Computed values

We ran r2SCAN+rVV10 on the etch step (*O)3Si(OSi(CH3)3) + HF(g) + NH3(g) → (*O)3SiF + NH3(g) + Si(CH3)3(OH)(g) (HF replacing OSi(CH3)3, with NH3 as the proton's relay) on amorphous SiO2 with 2.1 OSiMe3 and 2.1 OH per nm² (at the Si that starts bonded to O at 1.59, O at 1.61, O at 1.65 and O at 1.65 Å, whose 1.59 Å bond breaks, 1.45 nm² cell) (remark: one patch of a glass that a learned potential made; one site of one small amorphous model) and found that its ΔZPE for co-adsorption of both molecules prior to reaction is 0.16 eV and its zero-point contribution to ΔE_rxn from separated reactants to separated products is 0.07 eV.

We ran r2SCAN+rVV10 on the etch step *TiF + *O + HF(g) + HF(g) → *TiF-F + *O-H + HF(g) (HF splitting its H-F bond over TiF and O, with a second HF as the proton's relay) on fluorinated anatase TiO2(001), with 4.7 terminal F per nm² (1.28 nm² cell) and found that its ΔZPE for co-adsorbing both reactant molecules prior to reaction is 0.10 eV and its zero-point vibrational energy correction to the overall reaction energy, separated reactants to separated products is 0.08 eV.

We ran r2SCAN+rVV10 on the etch step *In + *OH + HF(g) + H2O(g) → *In-F + H2O(g) + H2O(g) (HF turning OH into H2O, with H2O as the proton's relay) on hydroxylated bixbyite-type In₂O₃(111), 3.4 bridging OH/nm² (simulation box with 1.78 nm² in-plane area) and found that its ΔZPE for co-adsorption of both molecules prior to reaction is 0.20 eV and its zero-point contribution to ΔE_rxn from separated reactants to separated products is 0.02 eV.